Calculated properties

monoclinic GaAlO3 in Cm, #8 | HSE06 | cell parameter a 15.94 Å | b-axis length 3.066 Å | unit-cell parameter c 6.123 Å